We ran RPBE on rescaled r2SCAN geometries on cleavage fracture on a (100) plane decorated with Zr_Ti substitutional defects in TiN (titanium(III) nitride) (Fm-3m) (2.79 Zr per nm² or 1 per 4 primitive cells of the plane, neutral cell, cut between atomic planes 2.12 Å apart, with Ti and N outermost on both sides) (remark: not checked against measurements) and found that its change in rigid work of separation per Zr atom relative to the pure crystal is -0.45 eV, its maximum traction under rigid separation (estimated at the r2SCAN peak-traction opening) is 24.9 GPa and its relative change in peak traction compared with the pure crystal, estimated at the r2SCAN peak opening is -7.7 %. We ran optB88-vdW//rev-vdW-DF2 on CHC(CH)N on Co/Si-terminated CoSi2(110) (remark: the same calculation in rev-vdW-DF2 missed its lab check) and found that its formation energy referenced to gas-phase CH4, NH3 and H2 is 3.07 eV. We ran PBEsol on ZnO in the flat-layer P6_3/mmc-type hexagonal structure (planarity imposed), cation sites 4.17% occupied by Ce and 4.17% vacant for charge neutrality (stress-free, one quasi-random Zn44Ce2O48 cell) (remark: not checked against measurements) and found that its a-axis length is 3.423 Å and its lattice constant c is 4.488 Å. When the reaction SiICH3* → CH3* + SiI* on Si/Ti-terminated C54-TiSi2(131) (axes a < b < c) is calculated with harmonic transition-state theory on optB88-vdW//rev-vdW-DF2 (remark: the same calculation in rev-vdW-DF2 missed its lab check on barriers), the base-10 logarithm of the forward reaction rate constant in s⁻¹ at 200 °C is -1.8, the base-10 logarithm of the forward reaction rate constant in s⁻¹ at 300 °C is 0.7, the base-10 logarithm of the forward reaction rate constant in s⁻¹ at 400 °C is 2.5 and the 300 °C reverse rate constant per site at unit coverages, log10(k/s⁻¹) is -1.0. We ran r2SCAN on a Zn atom (bonded to 4 O; 2.66 Å from the defect) at an O vacancy (charge +2; the missing O was bonded to 3 Zn; nearest metals Zn at 2.1 Å, Zn at 2.7 Å, Zn at 2.7 Å, Ga at 3.2 Å and Zn at 3.3 Å) in amorphous gallium zinc oxide with an atomic Ga:Zn ratio of 1:2 (remark: not checked against measurements; a learned potential made the glass; includes a lasting rearrangement of the glass; without the cell's charged background, about 0.2 eV higher per unit of positive charge; with the core hole its sign may differ) and found that its Zn 1s binding energy shift without final-state effects, relative to the Zn average in the defect-free film is 0.62 eV and its initial-state chemical shift of the Zn 1s XPS binding energy from the same atom's defect-free value is 0.03 eV. When SiF2 adsorbed on Pt(111) is calculated with optB88-vdW//rev-vdW-DF2 (remark: the same calculation in rev-vdW-DF2 missed its lab check on binding energies), the harmonic Gibbs free energy of adsorption at 10 Pa and 200 °C is -1.96 eV, the harmonic Gibbs free energy of adsorption at 10 Pa and 300 °C is -1.71 eV and the harmonic Gibbs free energy of adsorption at 10 Pa and 400 °C is -1.45 eV. When dissociation of adsorbed CH3CH(CH3)NH2 into CH3CH(CH3)NH* and H* on Al-terminated Ni2Al3(10-11) is calculated with rev-vdW-DF2, the TS N···H distance (bond cleavage) is 1.53 Å, the rigid-slab imaginary frequency at the first-order saddle point, given as a positive number is 1246 1/cm, the q_Bader(ads) at the TS is -0.90 e and the zero-point energy correction to the forward activation energy is -0.24 eV. We ran ωB97X-D3(BJ) on the product complex of the gas-phase protolysis MoHCp(CO)3 + CH3OH → MoH(CH3O)(CO)3 + CpH (singlet) and found that its r(H–C) for the bond made in the reaction is 1.10 Å and its Mayer bond order of the H–C bond formed in the reaction is 0.93. We ran r2SCAN+rVV10 on a free-standing (110) film of 10 cation layers cut from rock salt (Fm-3m) GaN (2×2 cell, with 3 H2O taken up on each face per 50 Å² cell) (remark: not checked against measurements; the film's outer layers changed phase; sensitive to the arrangement of H) and found that its magnitude of the vacuum potential step across the slab is 0.01 eV. When an In atom (bonded to 6 O; 3.28 Å from the defect) at an O vacancy holding one H (charge +1; as H on metal; the missing O was bonded to 1 In, 1 Ga and 1 Zn; nearest metals Ga at 1.8 Å, Zn at 2.0 Å, In at 2.2 Å, In at 3.3 Å and In at 3.7 Å) in a-InGaZnO (In:Ga:Zn = 10:1:1) is calculated with r2SCAN (remark: not checked against measurements; a learned potential made the glass; the structure isn't a minimum in HSE06; without the cell's charged background, about 0.2 eV higher per unit of positive charge; with the core hole its sign may differ), the In 1s binding energy shift without final-state effects, relative to the In average in the defect-free film is -0.57 eV and the initial-state chemical shift of the In 1s XPS binding energy from the same atom's defect-free value is -0.01 eV. We ran r2SCAN on diffusion of interstitial W in Ta5N6 (P63/mcm) and found that its net atomic charge of W from Bader analysis, lowest-energy state is 1.40 e, its magnetic moment of the tungsten atom in the minimum-energy configuration is 0 μ_B, its relaxation volume in the lowest-energy state is 7.9 Å³, its closest W-N contact in the lowest-energy structure is 2.12 Å and its closest W-Ta contact in the lowest-energy structure is 2.66 Å. When a freestanding 1.19-nm-thick (110)-oriented thin film of ZrSi2 (zirconium disilicide) (Cmcm) (20 atomic layers, both faces Si-terminated and cut 0.37 Å above the next Si layer) is calculated with PBEsol on rescaled r2SCAN geometries (remark: not checked against measurements), the energy per atom relative to the bulk crystal at 0 K (excess atoms referenced to diamond-structure Si) is 0.307 eV per atom and the surface energy per nominal area at 0 K (excess atoms referenced to diamond-cubic Si) is 1.78 J/m^2.